{"compound": "NbV2Mo3", "space_group": "C2/m, monoclinic", "method": "PET-OMAD-S (machine-learned potential)", "formation energy [eV/atom]": -0.08}
{"compound": "Sr10MgCd", "space_group": "I4/mmm", "method": "MACE-MPA-0 (machine-learned potential)", "remark": "without LO-TO splitting", "highest zone-center phonon frequency [cm-1]": 151}
{"compound": "In2Al2NP3", "space_group": "Pmm2, orthorhombic", "system": "+3% strain applied along the [010] axis", "method": "rVV10", "remark": "without LO-TO splitting", "highest zone-center phonon frequency [cm-1]": 599}
{"compound": "Sr3Ca3SnS8", "space_group": "R-3m, rhombohedral", "system": "+3% strain along [11-20], no Poisson relaxation", "method": "PET-OMAD-S (machine-learned potential)", "energy relative to the unstrained cell [meV/atom]": 5.738, "uniaxial stress, positive in tension [GPa]": 2.311}
{"compound": "CaHf2Ir2", "space_group": "I4/mmm, tetragonal", "system": "lattice parameters set to CaNb2Ir2 values", "method": "HISS", "calculated band gap [eV]": 0.00}
{"compound": "Ba2SrAs2", "space_group": "P-3m1", "method": "hybrid DFT (HSE06)", "volume [Å³/atom]": 36.5}
{"compound": "Ta6AlGe", "space_group": "Pm-3, cubic", "method": "BEEF-vdW", "density of states within about 0.2 eV of the Fermi level [states/eV per atom]": 1.293}
{"compound": "SnCl3", "space_group": "C2/m, monoclinic", "method": "HSE06+D3", "remark": "without LO-TO splitting", "highest zone-center phonon frequency [cm-1]": 382}
{"compound": "NaLiSc2Se4", "space_group": "I-4, tetragonal", "method": "DFT (PBEsol)", "hole mass (harmonic mean over directions) [m_e]": 2.850, "shear modulus (Hill average) [GPa]": 5.63, "Young's modulus (Hill average) [GPa]": 15.87, "elastic constant C11 [GPa]": 39.93, "elastic constant C12 [GPa]": 25.43}
{"compound": "Ag2ZnGeTe4", "space_group": "I-42m, tetragonal", "method": "hybrid DFT (HSE06)", "volume [Å³/atom]": 30.9}
{"compound": "Al2Tl2TeSe3", "space_group": "P3m1, trigonal", "method": "optPBE-vdW", "remark": "without LO-TO splitting", "highest zone-center phonon frequency [cm-1]": 327}
{"compound": "VNb2Mn3", "space_group": "P4/mmm", "method": "MS-PBEl", "volume [Å³/atom]": 13.4}
{"compound": "NbTa2VC2", "space_group": "Pm, monoclinic", "method": "DFT (PBEsol)", "bulk modulus [GPa]": 246}
{"compound": "Cd3ZnSeTe3", "space_group": "R3m, rhombohedral", "system": "-0.75% equibiaxial strain in (10-10)", "method": "SevenNet-0 (machine-learned potential)", "energy relative to the unstrained cell [meV/atom]": 0.514, "mean in-plane stress, positive in tension [GPa]": -0.345}
{"compound": "TaPt5", "space_group": "C2/m", "method": "DFT (PBEsol)", "lowest optical phonon at the zone centre (negative if imaginary) [cm⁻¹]": 103.2}
{"compound": "ZnY3C", "space_group": "Pm-3m", "method": "r2SCAN+SOC", "remark": "doubtful: the average over energy may be far from the value at the Fermi level itself, and can even change the other way", "density of states within about 0.2 eV of the Fermi level [states/eV per atom]": 1.290}